orthorhombic Zr<sub>2</sub>GeO<sub>6</sub> (No. 71) by rigid-ion Morse (force field) (remark: without LO-TO splitting) → ω<sub>max</sub>(Γ) 886 cm^-1
MgZn2O3 (P3m1), P3m1 order with 17% unlike pairs by SCAN (remark: doubtful: it includes the strain energy of another functional's geometry) → energy relative to the ordered P63mc structure 1.904 meV/atom